Simulation summary

initially bare Mo(110), then modified (added H: 21.5 per nm²), recoil ejection of Mo from the surface, kick along the outward normal to the Mo atom, which has 10 Mo-Mo and 4 Mo-H bonds to the surface and lies 1.17 Å below the highest atom, 0.84 nm² cell at 0 K; r²SCAN molecular dynamics (remark: not checked against measurements); outward E_kin of Mo after escape (estimate for 10.13 eV recoil) 0.05 eV; outward E_kin of Mo after escape (estimate for 10.94 eV recoil) 0.95 eV; outward E_kin of Mo after escape (estimate for 13.29 eV recoil) 3.06 eV